First-principles data

alpha-Ga2O3 (R-3c), +1.5% shear strain between [0001] and [11-20] by GFN1-xTB (tight binding) -> energy relative to the unstrained cell 0.054 meV/atom, shear stress 0.110 GPa
Au1 Bi1 Sn2 (P2$_{1}$/m) by PET-OMat-S (machine-learned potential) -> volume 26.3 Å³/atom